Simulation summary

(11-20)-oriented trigonal C2Si surface in P3m1, no. 156, 8.8 Å film
functional: HSE03
remark: doubtful: the step to a band edge, which was taken from another method's bands, may not hold here
calculated band gap: 0.32 eV